First-principles data

When the hexagonal EuTl₃ (10-10) surface [P6₃/mmc] is calculated with RPBE (remark: relaxed again to a volume 11% larger than its try's), the RPBE ΔE_ads(*N) is 0.48 eV. We ran RPBE on the monoclinic Mo₂Os₂Ir₅Pt (001) surface [C2/m] and found that its RPBE ΔE_ads(*N) is -0.43 eV, its RPBE ΔE_ads(*O) is 0.24 eV and its DFT-RPBE ΔΔE_ads(N − O) is -0.67 eV.